Computed values

Within DFT (r2SCAN), a neutral Pt vacancy in Pt3In2 (space group Pnma) is found to have a vacancy-induced Δμ_tot of 0.00 μ_B.
Within DFT (r2SCAN), a neutral O vacancy in Ba2ThZrO6 (space group P21/c) is found to have a vacancy-induced Δμ_tot of 0.00 μ_B.
A neutral Mg vacancy in Mg2CdAs2 (space group Ibca) was studied in DFT (r2SCAN), where its vacancy-induced Δμ_tot equals 0.23 μ_B.
A neutral Se vacancy in Y8MgCd3Se16 (space group P-4m2) was studied in r2SCAN+rVV10, where its vacancy-induced Δμ_tot equals 0.00 μ_B.
A neutral Hg vacancy in Zr5AgHg2 (space group I4/mcm) was studied in DFT (r2SCAN), where its vacancy-induced Δμ_tot equals -3.96 μ_B.
Within DFT (r2SCAN), a neutral Ni vacancy in Ni2Pd4GaSi5 (space group P2_1) is found to have a vacancy-induced Δμ_tot of 0.00 μ_B.
Within DFT (r2SCAN), a neutral Fe vacancy in L10 FePd (space group P4/mmm) is found to have a vacancy-induced Δμ_tot of -3.04 μ_B.
Within DFT (r2SCAN), a neutral Fe vacancy in Li2Fe3Ir8Al3 (space group Pm-3m) is found to have a vacancy-induced Δμ_tot of -4.51 μ_B.